crystal; space group; system; theory; remark; result
BiGa3GeLiSb; #160; -; r²SCAN+D4; -; "mass density 6.05 g/cm³; energy relative to competing phases 26 meV atom⁻¹; D(E_F) 0.01 per eV per atom"
BaP3; C2/m; -; r2SCAN; -; mean atomic volume 26.7 Å^3/atom
FeGeMnO4; #62; -; r²SCAN+U+rVV10; -; mass density 5.00 g/cm³
Ti3Ag2Ge3; Pmmn; -; r2SCAN; -; formation energy -0.44 eV/atom
Be3CoO; #115; -; PBEsol; -; magnetic moment 0.00 Bohr magnetons per atom
Co2Pd3; #166; -; PBEsol+DMFT at 600 K with a fixed double counting; -; DMFT magnetic-ion character of the band-edge states (lesser of the two edge values, 0 if there is no gap or a broad band defines it) 0.00 %
tetraarsenic pentasulfide; #11; -; HSE06; -; calculated lowest direct bandgap 2.79 eV
Mo2NW; #166; -; r2SCAN; -; mean atomic volume 13.2 Å^3/atom
C2CuF12Fe2O4Sn; #15; (110) surface; r²SCAN+rVV10; may be polar; surface formation energy 0.49 J/m²
BiCaCl2O4P; #2; -; r²SCAN+rVV10; -; calculated bandgap 4.80 eV
FeIrPt2; #139; -; r2SCAN; -; "largest atom-resolved magnetic moment 3.44 μ_B; magnetisation μ_0M 1.00 T; abs((N_↑ − N_↓)/(N_↑ + N_↓)) at E_F 18 %; energetic preference for ferromagnetism over the lowest-lying alternative ordering 60 meV per magnetic atom"
C28H26O2N8S16; #2; -; HSE06+D3; -; mean atomic volume 12.8 Å^3/atom